* monoclinic Ga2GeSiO7 (010) surface [Cm], 4.1 Å film: GGA-PBE average nearest-neighbor distance 1.785 Å, slab thickness d between the centres of the outermost atoms 3.005 Å, shortest interatomic distance 1.696 Å
* rhombohedral ZrSeTe [R3m], two-dimensional (2D) nanosheet, 1 layer: PBE+D3(BJ) average nearest-neighbor distance 2.770 Å, vertical distance between the top and bottom atoms 3.552 Å, lattice constant a 3.767 Å
* CoSi, (110) film, about 10 Å thick, with Pd for the outermost Co: GGA-PBE average nearest-neighbor distance 2.410 Å, vertical distance between the top and bottom atoms 8.865 Å, first-neighbor distance from a substitutional site to the film's host atoms 2.448 Å
* orthorhombic CoFe (100) surface [Cmmm], 8.3 Å film: GGA-PBEsol average nearest-neighbor distance 2.362 Å, slab thickness d between the centres of the outermost atoms 6.913 Å, shortest interatomic distance 2.334 Å